First-principles data

We ran r2SCAN+D3 on TeSe2 (P21212) and found that its average volume per atom is 30.1 Å3/atom.
We ran DFT (r2SCAN) on tetragonal CaZnH4 (I-42m, No. 121) and found that its density is 2.59 g/cc, its ΔE vs. competing phases is 24 meV per atom and its E_coh is 2.49 eV/atom.
We ran DFT (r2SCAN) on cubic LiMnPtSn (F-43m, No. 216) and found that its computed VBM–CBM gap is 0.00 eV.
When tetragonal RuPd2Be3 (P4/mmm, No. 123) is calculated with DFT (r2SCAN), the average volume per atom is 11.0 Å3/atom.
We ran DFT (r2SCAN) on Y2MgBe4S (R-3m) and found that its average volume per atom is 16.0 Å3/atom.
When Na2LiAuO2 (Fmmm) is calculated with DD-r2SCANH with spin-orbit coupling, the minimum direct energy gap less the fundamental gap with the dielectric-dependent hybrid DD-r²SCANH is 0.22 eV.
We ran rev-vdW-DF2 on AcHCl2 (P63/mmc) and found that its formation enthalpy is -2.00 eV/atom.
When triclinic Li2FeTeO6 (P1, No. 1) is calculated with r2SCAN+U, the maximum magnetic moment on an individual atom is 1.83 Bohr magnetons and the magnetization is 0.23 T.
When Zr2Ir (Pnma) is calculated with DFT (r2SCAN), the formation enthalpy is -0.77 eV/atom.
We ran hybrid DFT (HSE06) on hexagonal NaSrBi (P-62m, No. 189) and found that its computed VBM–CBM gap is 0.80 eV.
When trigonal Mg2GeTeBr4 (P3m1, No. 156) is calculated with hybrid DFT (HSE06), the computed direct band gap is 2.04 eV.
When wurtz-stannite Cu2HgSiSe4 is calculated with hybrid DFT (HSE06), the computed direct band gap is 1.05 eV.
We ran r2SCAN+U on Mn4NF5 (Cmmm) and found that its density is 4.27 g/cc and its ΔE vs. competing phases is 85 meV per atom.
We ran r2SCAN+rVV10 on tetragonal AcCuCl4 (I4_1/a, No. 88) and found that its formation enthalpy is -2.13 eV/atom.
We ran DFT (r2SCAN) on orthorhombic Mn2P (Cmcm, No. 63) and found that its net spin moment is 0.00 μB per atom.
When tetragonal CaCu4P2 (P4_2/mnm, No. 136) is calculated with DFT (r2SCAN), the density is 5.96 g/cc, the ΔE vs. competing phases is -24 meV per atom, the E_coh is 4.00 eV/atom and the density of states at the Fermi energy is 0.17 per eV per atom.